Computed values

Crystal	System	Functional	Remark	Result
amorphous HfO2 with 6.7 OH per nm²	reaction O-H* + HfCpCl3 → O-HfCl3* + CpH (HfCpCl3 = trichloro(cyclopentadienyl)hafnium) at a full inhibitor layer of acetic acid (bound by AcOH + OH* → C2H3O2* + H2O; 6.7 per nm²), less one molecule per cell,, 1.19 nm² cell	r2SCAN+rVV10	a surface atom is drawn up, over an unknown barrier; an unconfirmed saddle; one patch of a glass that a learned potential made	Bader charge of the reacting O atom at the transition state -1.27 e; Bader charge of the reacting H atom at the transition state 0.48 e; Bader charge of the reacting Hf atom at the transition state 2.60 e; Bader charge of the reacting C atom at the transition state -0.19 e
methylated a-SiO2 slab modeling SiOCH, bearing 2.8 Si-CH3 groups and 1.4 OH groups per nm²	reaction O-H* + TiI4 → O-TiI3* + HI at a full inhibitor layer of (dimethylamino)trimethylsilane (bound by SiMe3(NMe2) + H* → SiC3H9* + C2H7N; 0.7 per nm²), 1.45 nm² cell	r2SCAN+rVV10	one patch of a glass that a learned potential made; the slab may have a lower form	Bader charge of the reacting O atom at the transition state -1.41 e; Bader charge of the reacting H atom at the transition state 0.35 e; Bader charge of the reacting Ti atom at the transition state 1.82 e; Bader charge of the reacting I atom at the transition state -0.36 e
Ru(0001) (clean surface)	reaction [C5H6O2]H* + CoCp2 → [C5H6O2]Co(C5H5)* + CpH (CoCp2 = bis(cyclopentadienyl)cobalt) at a full inhibitor layer of acetylacetone (enol) (bound by Hacac → C5H7O2* + ½ H2; 2.5 per nm²), 1.57 nm² cell	r2SCAN+rVV10	-	Bader charge of the reacting O atom at the transition state -1.17 e; Bader charge of the reacting H atom at the transition state 0.41 e; Bader charge of the reacting Co atom at the transition state 0.88 e; Bader charge of the reacting C atom at the transition state -0.18 e
W native oxide, modeled as a-WO3 with 4.1 OH/nm²	reaction O-H* + Ru(tmm)(CO)3 → O-Ru(CO)3(tmm·H)* (Ru(tmm)(CO)3 = tricarbonyl(trimethylenemethane)ruthenium) at a full inhibitor layer of 3-hexyne (bound by hexyne + H* → C6H11*; 2.7 per nm²), less one molecule per cell,, 1.46 nm² cell	r2SCAN+rVV10	one patch of a glass that a learned potential made	Bader charge of the reacting O atom at the transition state -0.97 e; Bader charge of the reacting H atom at the transition state 0.34 e; Bader charge of the reacting Ru atom at the transition state 0.94 e; Bader charge of the reacting C atom at the transition state -0.26 e